Calculated properties

| Crystal | Space group | System | Theory | dNN(Cl–Mg) at q = +1 [Å] | Cl off-site displacement, q = +1 [Å] | dNN(Cl–Mg) at q = -1 [Å] | Cl off-site displacement, q = -1 [Å] |
|---|---|---|---|---|---|---|---|
| CdMg3Te4 | P-43m | Cl-on-Te substitution (Cl_Te), atomically ordered alloy | HSE06 hybrid DFT | 2.58 | 0.35 | 2.42 | 1.14 |